{"compound": "Ta3NbO10", "space_group": "Pm", "method": "PBE", "hole mass (harmonic mean over directions) [m_e]": 2.008}
{"compound": "HfNiSi", "space_group": "F-43m", "system": "-2.25% biaxial strain in the (001) plane", "method": "PBE", "density [g/cm³]": 9.370, "mean distance to the nearest neighbour [Å]": 2.482, "shortest distance from Hf to its first shell of neighbours [Å]": 2.482, "longest distance from Hf to its first shell of neighbours [Å]": 2.482, "strain normal to the (001) plane [%]": 1.751}